Q: What does r2SCAN give for AlInTe₂ in No. 160?
A: The mass per unit volume is 5.742 g/cm3, the average nearest-neighbor distance ⟨d_NN⟩ is 2.951 Å, the a-axis length is 4.107 Å, the c-axis lattice parameter is 23.58 Å and the closest interatomic contact involving indium is 3.323 Å.

Q: What does r2SCAN give for GaRh₆Zr in No. 123?
A: The mass per unit volume is 11.10 g/cm3, the average nearest-neighbor distance ⟨d_NN⟩ is 2.693 Å, the a-axis length is 5.496 Å, the c-axis lattice parameter is 3.854 Å and the average of the 12 shortest interatomic distances from the Zr site is 2.771 Å.

Q: What does r²SCAN+rVV10 give for NbZr₂Se₃Te₃ in No. 156?
A: The mass per unit volume is 6.145 g/cm3, the average nearest-neighbor distance ⟨d_NN⟩ is 2.758 Å, the a-axis length is 3.775 Å, the c-axis lattice parameter is 19.60 Å and the average of the 6 shortest interatomic distances from the Zr site is 2.784 Å.

Task: estimate the r2SCAN result for NiMo₄Ti₅ in No. 123.
Answer: mass per unit volume 7.424 g/cm3, average nearest-neighbor distance ⟨d_NN⟩ 2.695 Å, a-axis length 3.132 Å, c-axis lattice parameter 15.54 Å and average of the 8 shortest interatomic distances from the Ni site 2.665 Å

Q: What does PBEsol give for Co3Pd2 in P-3m1?
A: The mass per unit volume is 10.59 g/cm3, the average nearest-neighbor distance ⟨d_NN⟩ is 2.483 Å, the a-axis length is 2.599 Å, the c-axis lattice parameter is 20.89 Å and the average of the 12 shortest interatomic distances from the Pd site is 2.678 Å.

Q: What does PBEsol give for Na2ZnSnSSe3 in Cm?
A: The mass per unit volume is 4.176 g/cm3, the average nearest-neighbor distance ⟨d_NN⟩ is 2.545 Å, the a-axis length is 7.582 Å, the b is 7.947 Å, the c-axis lattice parameter is 6.857 Å and the β (conventional cell) is 106.1 deg.

Q: What does r2SCAN give for Co₄Ta₃Ge₂Si₂ in No. 71?
A: The mass per unit volume is 11.23 g/cm3, the average nearest-neighbor distance ⟨d_NN⟩ is 2.391 Å, the a-axis length is 3.710 Å, the b is 6.357 Å, the c-axis lattice parameter is 12.29 Å and the mean distance between the Ta site and its first-shell neighbors is 2.705 Å.

Q: What does PBEsol give for Zn₃Ta₂Zr in No. 123?
A: The mass per unit volume is 11.06 g/cm3, the average nearest-neighbor distance ⟨d_NN⟩ is 2.741 Å, the a-axis length is 3.356 Å, the c-axis lattice parameter is 8.651 Å and the average of the 14 shortest interatomic distances from the Ta site is 2.929 Å.

Task: estimate the r2SCAN result for KCs₂SbF₆ in No. 225.
Answer: mass per unit volume 4.233 g/cm3, average nearest-neighbor distance ⟨d_NN⟩ 2.457 Å, a-axis length 9.467 Å and average of the 6 shortest interatomic distances from the Sb site 2.189 Å

Task: estimate the r2SCAN result for TaSi₃C₄ in No. 38.
Answer: mass per unit volume 5.713 g/cm3, average nearest-neighbor distance ⟨d_NN⟩ 1.920 Å, a-axis length 3.147 Å, b 6.411 Å, c-axis lattice parameter 9.026 Å and average of the 4 shortest interatomic distances from the Ta site 2.050 Å

Task: estimate the r2SCAN result for Cd₂Ni₃Cu₃ in No. 47.
Answer: mass per unit volume 9.499 g/cm3, average nearest-neighbor distance ⟨d_NN⟩ 2.609 Å, a-axis length 3.626 Å, b 3.752 Å, c-axis lattice parameter 7.601 Å and average of the 12 shortest interatomic distances from the Cu site 2.638 Å

Q: What does PBEsol give for Cu₂MnSc in No. 123?
A: The mass per unit volume is 6.897 g/cm3, the average nearest-neighbor distance ⟨d_NN⟩ is 2.678 Å, the a-axis length is 3.788 Å, the c-axis lattice parameter is 3.809 Å and the average of the 12 shortest interatomic distances from the Cu site is 2.683 Å.